First-principles data

Within optB88-vdW, CdTl4Sb4Se (R3m) (remark: doubtful: it includes the strain energy of another functional's geometry) is found to have an E_f of 0.08 eV/atom.
ZrAuCuZn (F4̄3m, #216) was studied in rMS-RPBEl, where its E_f equals -0.41 eV/atom.
Within PBEsol, Na₂PdH₆ (Fm3̄m, #225) is found to have an E_f of -0.25 eV/atom.
Within PBEsol, MgCdHg₂Te₄ (Pm, #6) is found to have an E_f of -0.36 eV/atom.
Within PET-OMat-S (machine-learned potential), InTa₃B₈ (P6/mmm, #191) is found to have an E_f of -0.40 eV/atom.
Within HSE06, BaInSb (P3m1, #156) (remark: doubtful: it includes the strain energy of another functional's geometry) is found to have an E_f of -0.78 eV/atom.
ordered TiGe₀.₅Si₁.₅ (C2, #5) was studied in LDA (remark: doubtful: it includes the strain energy of another functional's geometry), where its E_f equals -0.60 eV/atom.
Cs₃BS₃ (P6₃/m, #176) was studied in HSE06 (remark: doubtful: it includes the strain energy of another functional's geometry), where its E_f equals -1.12 eV/atom.
Within BEEF-vdW, AsSe₅F (P1, #1) (remark: doubtful: it relaxed to a cell whose proportions differ from the given one's by over 8%) is found to have an E_f of -0.39 eV/atom.
SrNbO₃ (P4/mbm, #127) was studied in r2SCAN, where its E_f equals -3.10 eV/atom.
Within HSE06, Nb₅VSn₂ (P4̄m2, #115) (remark: doubtful: it includes the strain energy of another functional's geometry) is found to have an E_f of -0.22 eV/atom.
Within PET-MAD-S 1.6 (machine-learned potential), V₂TaIr (P4₂/mmc, #131) is found to have an E_f of -0.45 eV/atom.
Within GAM, Au₃CoNi₂O₆ (C2/m, #12) (remark: not the ground state; doubtful: it includes the strain energy of another functional's geometry) is found to have an E_f of -0.26 eV/atom.
Ti3Nb3Au2 (R32) was studied in r2SCAN+rVV10, where its E_f equals -0.31 eV/atom.
ZrVN₂ (P6̄, #174) was studied in r2SCAN, where its E_f equals -1.33 eV/atom.
Ga₃AlSb₃As (Cm, #8) was studied in MS2 (remark: doubtful: it includes the strain energy of another functional's geometry), where its E_f equals -0.19 eV/atom.
Within LAK, Rh₃CuAl₄ (P4/mmm, #123) (remark: doubtful: it includes the strain energy of another functional's geometry) is found to have an E_f of -0.89 eV/atom.
Within LDA, calcium titanium trioxide (R3̄, #148) (remark: doubtful: it includes the strain energy of another functional's geometry) is found to have an E_f of -3.53 eV/atom. In experiments on CaTiO3 (orthorhombic perovskite, Pnma), the formation enthalpy is -1660.6 kJ/mol (298 K).
ordered Sn₂.₅Ge₀.₅C₂ (Imm2, #44) was studied in AM05, where its E_f equals 0.79 eV/atom.
Sc₂GaAlN₄ (P4/mmm, #123) was studied in PET-OMAD-S+D3(BJ) (machine-learned potential), where its E_f equals -1.43 eV/atom.
Within HSE06, Li2HgGeS2Te2 (C2) is found to have an E_f of -0.68 eV/atom.
SrCd3O4 (Pm-3m) was studied in PBEsol, where its E_f equals -1.47 eV/atom.
Within WC, Cd₂Mg₃ZnS₂Se₄ (P1, #1) is found to have an E_f of -0.97 eV/atom.
Within PBEsol+D3(BJ), NaH₂I (P2₁/m, #11) is found to have an E_f of -0.88 eV/atom.
LiBa₂CuP₂ (P6̄m2, #187) was studied in r2SCAN, where its E_f equals -0.98 eV/atom.
Within rev-vdW-DF2, K₂AgIrH₆ (P3̄m1, #164) is found to have an E_f of -0.27 eV/atom.
Within PET-OMat-S (machine-learned potential), SrZrNi2 (P4/mmm) is found to have an E_f of -0.20 eV/atom.
SrAg₆F₈ (R3̄, #148) was studied in PBEsol, where its E_f equals -1.45 eV/atom.
Cd₃SnSeTe₃ (P4/mmm, #123) was studied in HSE06, where its E_f equals -0.39 eV/atom.
BaSr₃Ca₄Sb₄ (Amm2, #38) was studied in PBEsol, where its E_f equals -0.96 eV/atom.
Within r2SCAN, α-zirconium monosilicide is found to have an E_f of -0.98 eV/atom. In the lab, it shows a formation enthalpy of -0.802 eV/atom (FeB type, 298 K).
Within PET-OMAD-S (machine-learned potential), BaCu₂GaS₄ (I4̄2m, #121) is found to have an E_f of -0.85 eV/atom.